Calculations on antipolar orthorhombic (Pbca) HfO2 with W on 12.5% of the cation sites and compensating vacancies on 6.25% of the cation sites (stress-free, one quasi-random Hf26W4O64 cell) with DFT (LDA) (remark: not checked against measurements) yield a shortest pseudocubic lattice parameter of 4.915 Å, an intermediate pseudocubic lattice parameter of 4.996 Å and a long-axis lattice parameter of the pseudocubic cell of 5.155 Å.
Calculations on Y,F-codoped monoclinic Hf$_{0.5}$Zr$_{0.5}$O$_2$ (P21/c) with Y on 6.25% of cation sites and F on 3.12% of anion sites (fully relaxed, single Hf$_{15}$Zr$_{15}$Y$_2$O$_{62}$F$_2$ SQS) with DFT (LDA) (remark: not checked against measurements) yield a shortest pseudocubic lattice parameter of 5.097 Å, an intermediate pseudocubic lattice parameter of 5.171 Å and a long-axis lattice parameter of the pseudocubic cell of 5.248 Å.
With DFT (LDA), we obtain for antipolar orthorhombic (Pbca) HfO2 with Si on 12.5% of the cation sites, with the dopants filling adjacent cation planes in turn, normal to the polar phase's c axis (fully relaxed Hf$_{28}$Si$_4$O$_{64}$ supercell) (remark: not checked against measurements) a shortest pseudocubic lattice parameter of 4.945 Å, an intermediate pseudocubic lattice parameter of 4.961 Å and a long-axis lattice parameter of the pseudocubic cell of 5.147 Å.
Calculations on monoclinic (P21/c) Hf0.5Zr0.5O2 with Sc on 6.25% of the cation sites and compensating vacancies on 1.56% of the O sites (clamped to the polar phase's (111) plane at 0% biaxial strain, in its own lowest orientation, one quasi-random Hf15Zr15Sc2O63 cell) with DFT-PBEsol (remark: not checked against measurements; the monoclinic phase is strongly distorted) yield a shortest pseudocubic lattice parameter of 5.067 Å, an intermediate pseudocubic lattice parameter of 5.171 Å and a long-axis lattice parameter of the pseudocubic cell of 5.374 Å.